* 1T-HfSe2 (P-3m1), -1.6% uniaxial strain along [1-100]: rev-vdW-DF2 energy difference ΔE with respect to the unstrained lattice 2.412 meV/atom, uniaxial tensile stress (negative in compression) -1.946 GPa
* Ba4PoTe3 (Pm-3m), +1.6% biaxial strain in the (001) plane: PET-MAD-S 1.6 (machine-learned potential) energy difference ΔE with respect to the unstrained lattice 5.208 meV/atom, direction-averaged in-plane stress σ$_{ip}$ (positive for tension) 1.132 GPa
* Al$_{3}$Ga$_{3}$P$_{2}$Sb$_{4}$ (P3m1), +0.75% uniaxial strain parallel to [11$\bar{2}$0]: GGA-PBEsol energy difference ΔE with respect to the unstrained lattice 0.286 meV/atom, uniaxial tensile stress (negative in compression) 0.567 GPa
* BaSrCu3O5 (Amm2), -1% biaxial strain in the (001) plane: MACE-MPA-0 (machine-learned potential) energy difference ΔE with respect to the unstrained lattice 1.363 meV/atom, direction-averaged in-plane stress σ$_{ip}$ (positive for tension) -1.518 GPa
* BSi2As (I-42d), -0.75% biaxial strain in the (001) plane: PET-MAD-S 1.6+D3(BJ) (machine-learned potential) energy difference ΔE with respect to the unstrained lattice 1.148 meV/atom, direction-averaged in-plane stress σ$_{ip}$ (positive for tension) -1.524 GPa
* ordered In$_{0.25}$Al$_{0.75}$N (Amm2), [100] axis strained by -2.4%, remaining dimensions unchanged: PET-OMat-S (machine-learned potential) energy difference ΔE with respect to the unstrained lattice 7.257 meV/atom, uniaxial tensile stress (negative in compression) -8.289 GPa
* dihafnium silicide (Hf$_{2}$Si) (I4/mcm), (001) biaxial strain, ε = +2.4%: HSEsol energy difference ΔE with respect to the unstrained lattice 20.34 meV/atom, direction-averaged in-plane stress σ$_{ip}$ (positive for tension) 7.258 GPa
* PbS2 (I4/mcm), +2.4% uniaxial strain along [100]: GGA-PBEsol energy difference ΔE with respect to the unstrained lattice 1.556 meV/atom, uniaxial tensile stress (negative in compression) 0.922 GPa
* ordered Mg$_{0.5}$Zn$_{0.5}$S$_{0.75}$Se$_{0.25}$ (Pm), -1.6% uniaxial strain parallel to [010]: GGA-PBEsol energy difference ΔE with respect to the unstrained lattice 1.183 meV/atom, uniaxial tensile stress (negative in compression) -1.101 GPa
* RbBrF6 (R-3m), +3% biaxial strain in the (10-10) plane: r²SCAN+D3(BJ)-ATM energy difference ΔE with respect to the unstrained lattice 3.380 meV/atom, direction-averaged in-plane stress σ$_{ip}$ (positive for tension) 1.024 GPa
* CoTa$_{2}$ (I4/mcm), (110) biaxial strain, ε = +1%: r²SCAN energy difference ΔE with respect to the unstrained lattice 2.958 meV/atom, direction-averaged in-plane stress σ$_{ip}$ (positive for tension) 2.862 GPa
* zinc-blende cadmium selenide (F$\bar{4}$3m), +1.5% uniaxial strain parallel to [110]: bond-order (force field) energy difference ΔE with respect to the unstrained lattice 1.031 meV/atom, uniaxial tensile stress (negative in compression) 0.794 GPa
* ordered Sc$_{0.5}$Al$_{0.5}$N (P3m1), (11$\bar{2}$0) biaxial strain, ε = -1%: OFR2 energy difference ΔE with respect to the unstrained lattice 1.357 meV/atom, direction-averaged in-plane stress σ$_{ip}$ (positive for tension) -2.353 GPa
* rutile hafnia (P4$_{2}$/mnm), (001) biaxial strain, ε = -2%: LAK energy difference ΔE with respect to the unstrained lattice 13.98 meV/atom, direction-averaged in-plane stress σ$_{ip}$ (positive for tension) -8.376 GPa
* ordered Ga$_{1.5}$Al$_{0.5}$NP (Cm), -0.75% uniaxial strain parallel to [010]: PET-OMat-S+D3(BJ) (machine-learned potential) energy difference ΔE with respect to the unstrained lattice 0.537 meV/atom, uniaxial tensile stress (negative in compression) -1.432 GPa
* zinc-blende aluminum nitride, -0.75% uniaxial strain parallel to [111]: DFT-LDA energy difference ΔE with respect to the unstrained lattice 0.840 meV/atom, uniaxial tensile stress (negative in compression) -3.250 GPa
* Zn$_{2}$Ba$_{2}$AsSbF$_{2}$ (P4mm), -1% uniaxial strain parallel to [100]: PET-MAD-S 1.6 (machine-learned potential) energy difference ΔE with respect to the unstrained lattice 0.565 meV/atom, uniaxial tensile stress (negative in compression) -0.796 GPa
* ordered Mg$_{0.2}$Cd$_{0.8}$Te (I$\bar{4}$m2), (001) biaxial strain, ε = -3%: PET-OMat-S (machine-learned potential) energy difference ΔE with respect to the unstrained lattice 7.635 meV/atom, direction-averaged in-plane stress σ$_{ip}$ (positive for tension) -1.169 GPa
* Ra$_{2}$AsI (R$\bar{3}$m), -3% uniaxial strain parallel to [11$\bar{2}$0]: r²SCAN+D3(BJ) energy difference ΔE with respect to the unstrained lattice 4.225 meV/atom, uniaxial tensile stress (negative in compression) -0.990 GPa
* In3Ga3Sb2P4 (Cm), -0.8% biaxial strain in the (001) plane: GGA-PBEsol energy difference ΔE with respect to the unstrained lattice 1.142 meV/atom, direction-averaged in-plane stress σ$_{ip}$ (positive for tension) -0.918 GPa
* TlRb$_{3}$Cl$_{4}$ (I4/mmm), (100) biaxial strain, ε = -1.5%: rev-vdW-DF2 energy difference ΔE with respect to the unstrained lattice 2.580 meV/atom, direction-averaged in-plane stress σ$_{ip}$ (positive for tension) -0.818 GPa
* CsAcF4 (P4/mmm), +2% uniaxial strain along [001]: r²SCAN energy difference ΔE with respect to the unstrained lattice 1.716 meV/atom, uniaxial tensile stress (negative in compression) 1.303 GPa
* zinc-blende ZnS (F$\bar{4}$3m), (111) biaxial strain, ε$_{∥}$ = +1%, ε$_{⊥}$ = 0: Stillinger-Weber (force field) energy difference ΔE with respect to the unstrained lattice 1.987 meV/atom, direction-averaged in-plane stress σ$_{ip}$ (positive for tension) 1.547 GPa
* ZnIrBa$_{2}$O$_{6}$ (Fm$\bar{3}$m), (001) biaxial strain, ε$_{∥}$ = +2%, ε$_{⊥}$ = 0: PET-OMat-S (machine-learned potential) (remark: not the ground state) energy difference ΔE with respect to the unstrained lattice 8.804 meV/atom, direction-averaged in-plane stress σ$_{ip}$ (positive for tension) 4.771 GPa
* B3 aluminium phosphide, (111) biaxial strain, ε = -0.8%: GFN1-xTB (tight binding) energy difference ΔE with respect to the unstrained lattice 1.278 meV/atom, direction-averaged in-plane stress σ$_{ip}$ (positive for tension) -1.250 GPa
* Y$_{3}$MgN (Pm$\bar{3}$m), (001) biaxial strain, ε = -1.5%: PET-OMAD-S (machine-learned potential) energy difference ΔE with respect to the unstrained lattice 4.787 meV/atom, direction-averaged in-plane stress σ$_{ip}$ (positive for tension) -2.429 GPa
* Pb$_{5}$Sn$_{3}$O$_{12}$ (P1), (001) biaxial strain, ε = -0.5%: GGA-PBEsol energy difference ΔE with respect to the unstrained lattice 0.405 meV/atom, direction-averaged in-plane stress σ$_{ip}$ (positive for tension) -0.903 GPa
* Sn$_{2}$Pb$_{3}$SeTe$_{4}$ (I4mm), +1.2% uniaxial strain parallel to [100]: r²SCAN+rVV10 energy difference ΔE with respect to the unstrained lattice 0.763 meV/atom, uniaxial tensile stress (negative in compression) 0.632 GPa
* Ni$_{3}$CoSi$_{8}$ (Pm$\bar{3}$m), [110] axis strained by -2.25%, remaining dimensions unchanged: MACE-MPA-0 (machine-learned potential) energy difference ΔE with respect to the unstrained lattice 6.091 meV/atom, uniaxial tensile stress (negative in compression) -6.728 GPa
* yttrium orthoaluminate perovskite, (001) biaxial strain, ε = -0.8%: GGA-PBEsol energy difference ΔE with respect to the unstrained lattice 1.474 meV/atom, direction-averaged in-plane stress σ$_{ip}$ (positive for tension) -2.943 GPa
* KAgC2 (P4/mmm), -2.25% biaxial strain in the (110) plane, other dimensions held: rMS-RPBEl energy difference ΔE with respect to the unstrained lattice 13.40 meV/atom, direction-averaged in-plane stress σ$_{ip}$ (positive for tension) -3.757 GPa
* Pb$_{2}$CsF$_{5}$ (I4/mmm), +0.8% uniaxial strain parallel to [100]: WC energy difference ΔE with respect to the unstrained lattice 0.230 meV/atom, uniaxial tensile stress (negative in compression) 0.525 GPa